Q: What does r²SCAN give for HfSiO<sub>4</sub> (space group P2<sub>1</sub>/m)?
A: The average distance from the Si site to its 7 nearest neighbors is 2.032 Å.